Computed values

I4/mcm Pt3Ge(112) on P4/nmm TmOI(001)
functional: r2SCAN+rVV10
remark: this method failed a lab check: work of separation
ideal work of separation (W_sep): 0.60 J/m2